Computed values

Crystal & System & Method & Remark & Reactive adsorption energy E$_{ads}$ vs. gas-phase adsorbate (more negative = stronger binding) [eV] \\
\hline
HNEt2 adsorbed on α-cristobalite SiO2(101) with 4.9 single silanols per nm² & coverage 0.61 per nm², reacted: C4H12N (with H from the surface, unbound) & rev-vdW-DF2//r2SCAN+rVV10 & the same calculation in r2SCAN+rVV10 missed its lab check; other products may be lower & -1.04 \\
Si(100)-(2×1) with one H on each dimer atom and adsorbed SF$_4$ & coverage 0.85 per nm², reacted: split into SF2 (on Si) and 2 × F (on Si), 2 S-F bonds opened & ωB97M-V//r2SCAN+rVV10 & not checked against measurements; other products may be lower & -2.84 \\